Simulation summary

According to RPBE//PBE0-D3(BJ), the gas-phase reaction Ni(CH2CHCH2)Cp → Ni + cyclo[CH(CH2CHCH2)CHCHCHCH] (remark: not checked against measurements; a ground state's spin is unsure) has a reaction enthalpy at 298 K of 361.9 kJ/mol.
At the ωB97M-V//PBE0-D3(BJ) level, the gas-phase reaction Ge(dmap)2 + H2O → Ge(OH)(dmap) + Hdmap (dmap: 1-dimethylamino-2-propoxo) (remark: not checked against measurements) shows a reaction enthalpy at 298 K of 26.8 kJ/mol, a Gibbs energy of reaction at 298 K and 1 bar of 11 kJ/mol, a Gibbs energy of reaction at 500 K and 1 bar of -1 kJ/mol and a Gibbs energy of reaction at 700 K and 1 bar of -13 kJ/mol.
According to PBE0-D3(BJ), the gas-phase reaction Al(OiPr)3 + H2S → Al(OiPr)2(SH) + iPrOH (remark: not checked against measurements) has a reaction enthalpy at 298 K of 18.4 kJ/mol and a reaction entropy at 298 K and 1 bar of 44 J/(mol K).
At the RPBE//PBE0-D3(BJ) level, the gas-phase reaction Sc(acac)3 → Sc(acac)2(CH3) + CH3C(O)CHCO (acac: acetylacetonate) (remark: not checked against measurements) shows a reaction enthalpy at 298 K of 270.8 kJ/mol.
According to r2SCAN+rVV10//PBE0-D3(BJ), the gas-phase reaction Hf(CH3)2Cp2 → Hf(cyclo[CCHCHCHCH])(CH3)Cp + CH4 (remark: not checked against measurements) has a reaction enthalpy at 298 K of 221.8 kJ/mol.
According to CCSD(T)//ωB97X-D3(BJ), the reaction of GeCl$_{4}$ with SiH$_{2}$Cl$_{2}$ to form GeCl$_{3}$SiHCl$_{2}$ and HCl in the gas phase (remark: not checked against measurements) has a reaction enthalpy at 298 K of 44.8 kJ/mol.
At the ωB97M(2)//PBE0-D3(BJ) level, the gas-phase reaction Co(acac)2 → Co(CH3C(O)CHCO)(acac) + CH3 (acac: acetylacetonate) (remark: not checked against measurements; a ground state's spin is unsure) shows a reaction enthalpy at 298 K of 344.3 kJ/mol.
According to optB88-vdW//PBE0-D3(BJ), the gas-phase reaction Al(EtCp)(CH3)2 → Al(cyclo[C(CH2CH2)CHCHCHCH])(CH3) + CH4 (remark: not checked against measurements) has a reaction enthalpy at 298 K of 55.3 kJ/mol.